First-principles data

HfTiNi4 [F-43m], neutral Ti-on-Ni antisite, 24-atom cell by LDA → density of states within about 0.4 eV of the Fermi energy 1.047 states/eV per atom
Co6BGe2 [P-62m, #189], Si-for-Ge substitution, 1 in 6 by HSE06 (remark: doubtful: it includes the strain energy of another functional's geometry) → substitutional energy -1.00 eV
Ca2MgPt4Al3 [P-4m2, #115], Pb-for-Mg substitution, 1 in 4 by AM05 (remark: doubtful: it includes the strain energy of another functional's geometry) → substitutional energy 1.35 eV
TaNb4Ga3 (101) surface [I4/mcm, #140], 11.3 Å film by PBEsol (remark: doubtful: the average over energy may be far from the value at the Fermi level itself, and can even change the other way) → density of states within about 0.2 eV of the Fermi energy 0.887 states/eV per atom
M'-YTaO4, Fe-for-Ta substitution, 1 in 4 by HSE06 → lattice constant a 5.066 angstrom, lattice constant b 5.462 angstrom, unit cell dimension c 5.259 angstrom, mean dopant–neighbour distance over the 6 closest atoms 1.883 angstrom, relative variation of the volume per atom -1.880 %
NbMoSi2C4 [P3m1], Ta substituting for Mo, 1 in 4 by MS-PBEl → density of states within about 0.4 eV of the Fermi energy 0.385 states/eV per atom
Ti4Cu3 [P6/mmm, #191] by LDA → formation energy from the elements -0.10 eV per atom
cotunnite HfO2, Co-for-Hf substitution, 12.5% Co by vdW-DF-C09 → total spin moment ms of the cell 3.013 μB, largest local magnetic moment (spin contribution) 2.310 μB
Ga2AlN3 (110) surface [C2221, #20], 8.5 Å film by LDA → E_vac − E_VBM 6.00 eV
PtPd2Cu (001) surface [Cmcm, #63], 7.6 Å film by r2SCAN+rVV10 → workfunction 5.32 eV
UCo [I213], (110) surface, 4.4 Å film by PBEsol → specific surface energy 2.23 J m⁻²
V2MoAu [P4/mmm, #123], Hg-for-Au substitution, 1 in 8 by WC (remark: doubtful: it includes the strain energy of another functional's geometry) → substitutional energy 0.18 eV
Ca5Pt2 [P-1, #2], Y-for-Ca substitution (10-fold site), 1 in 20 by HSE06 (remark: doubtful: it includes the strain energy of another functional's geometry) → substitutional energy -0.12 eV
Hf2Se3 (010) surface [C2/c, #15], 5.6 Å film by PBEsol → specific surface energy 0.83 J m⁻²
KRbAl2As2O [P-1, #2] by SevenNet-0+D3(BJ) (machine-learned potential) → shear sound speed (polycrystalline) 1.937 km s⁻¹, Debye characteristic temperature from elastic data 224.8 K
delafossite CuAlO2 [R-3m], Ir substituting for Al, 1 in 7 by vdW-DF3-opt2 → calculated largest energy gap near the Fermi level 1.629 eV, calculated HOMO-LUMO gap 1.629 eV